4H-SiC, interstitial Rh (Rhᵢ), 4H polytype, charge 0, spin 1/2, about C1 symmetry, nucleus: C with 4 Si at 1.86 to 1.89 Å, 2.74 Å from the atom with the most spin by PBEsol on HSE06 geometries → isotropic HFCC for ¹³C 15.3 MHz, dipolar ¹³C hyperfine coupling constant T (A∥ = a_iso + 2T) 2.84 MHz, spin density integrated over the atom's Voronoi cell 0.027 electrons
cubic C in Fd3̄m, #227, substitutional Zr atom (Zr_C), charge +1, spin 1/2, about Cs symmetry, nucleus: C with 4 C at 1.51 to 1.54 Å, 3.61 Å from the atom with the most spin, mean of 2 alike by PBEsol on HSE06 geometries → isotropic HFCC for ¹³C 5.86 MHz, dipolar ¹³C hyperfine coupling constant T (A∥ = a_iso + 2T) 1.26 MHz, spin density integrated over the atom's Voronoi cell 0.009 electrons